Simulation summary

Calculations on CuZnAl₄ (I422) with PET-MAD-S 1.6 (machine-learned potential) yield a formation enthalpy of -0.05 eV per atom.

With PET-OMAD-S (machine-learned potential), we obtain for SnSi2Ge3 (Pmn21) a Debye temperature Θ_D from the average sound velocity of 320.6 K.

Calculations on Li3N-type sodium nitride with AM05 yield a formation enthalpy of 0.20 eV per atom.

Calculations on the (010) surface plane of Pb₆SSe₅ (C2/m) (19.7 Å film) with DFT (PBE) yield an ionisation energy of 4.54 eV.

With PET-OMat-S (machine-learned potential), we obtain for a neutral B vacancy (next to 6 B) in B6P (R-3m) (28-atom cell, P-rich) a formation energy of 4.03 eV.

Calculations on moncheite (platinum ditelluride) with DFT (PBE) yield an electronic density of states near the Fermi level (within about 0.2 eV) of 0.379 states/eV per atom.

As measured, bulk In2O3 (corundum type, R-3c) has a band gap of 3.0 eV (approximate). With HSE06@PBE, we obtain for the (0001) surface plane of rhombohedral indium oxide (12.3 Å film) a calculated VBM–CBM gap of 2.68 eV.

With DFT-LDA, we obtain for TaWS₄ (P3̄m1) an electronic density of states near the Fermi level (within about 0.4 eV) of 0.326 states/eV per atom.

With DFT (r2SCAN), we obtain for a neutral boron antisite on the aluminum site (site 3 of 3) in B₂Al₃P₄As (R3m) (40-atom cell, from the pure elements) a formation energy of 0.89 eV.

Calculations on the (110) surface plane of magnesium chromate (I4₁/amd) (4.7 Å film) with AM05 (remark: doubtful: it includes the strain energy of another functional's geometry) yield a surface energy of 0.59 J/m^2.

Experimentally, bulk SnSe (orthorhombic, Pnma) has a smallest direct gap of 1.2 eV (300 K). With HSE06@PBE, we obtain for a 2D sheet of alpha-tin selenide (4 layers) a calculated direct gap E_g,dir of 1.275 eV.

With DFT-LDA, we obtain for a 2D sheet of TiSnS₄ (P2/m) (4 layers) a WF of 6.47 eV.

With WC, we obtain for strontium hydride chloride (P4/nmm) a CBM effective mass of 0.57 m0.

Calculations on Ga₅AlAs₆ (P3m1) with PBE0 yield a calculated largest eigenvalue gap in the neighborhood of the Fermi level of 2.080 eV and a calculated energy separation between the highest filled and lowest empty states of 2.080 eV.

Calculations on ordered CdS₀.₁Se₀.₉ (P1) with DFT (PBEsol) yield an a-axis lattice constant of 4.287 Å, a lattice constant b of 7.413 Å and a lattice parameter c of 17.65 Å.

Calculations on NaGa₃ (Fm3̄m) with r2SCAN+D4 yield a formation enthalpy of 0.04 eV per atom.

Calculations on TiMoN2 (P-3m1) with DFT-LDA (remark: doubtful) yield an electronic density of states near the Fermi level (within about 0.2 eV) of 0.264 states/eV per atom.

Calculations on an antimony-for-silicon substitution (site 3 of 3) in ordered Sn₀.₂₅Ge₀.₁₂₅Si₀.₆₂₅ (Cmm2) (1 in 20) with DFT (PBEsol) yield an a-axis lattice constant of 8.126 Å, a lattice constant b of 8.166 Å, a lattice parameter c of 5.772 Å, an average distance from the dopant site to its 4 nearest neighbors of 2.702 Å and a per-atom volume change ΔV/V_0 of 1.506 %.

With HSE06@PBE, we obtain for a phosphorus-for-selenium substitution in potassium selenide (I4/mmm) (under +1.5% of biaxial strain in the (001) plane, 1 in 8) (remark: doubtful) a calculated largest eigenvalue gap in the neighborhood of the Fermi level of 1.258 eV.

Calculations on BiScSTe₂ (R3m) with r2SCAN+rVV10 (remark: doubtful) yield a CBM effective mass of 0.77 m0.

With PW91, we obtain for BiAs (R3m) a calculated VBM–CBM gap of 0.00 eV.

With hybrid DFT (HSE06), we obtain for a 2D sheet of α-titanium trichloride (R3̄) (1 layer) a largest local spin magnetic moment μ_spin of 0.918 μB.

With DFT (r2SCAN), we obtain for the (100) surface of TiNiGe2 (Pmn21) (7.7 Å film) a surface energy of 1.21 J/m^2.

Calculations on the (010) surface of Ga2Al2P3As (Cm) (3.9 Å film) with RPBE yield a CBM depth below vacuum of 3.63 eV.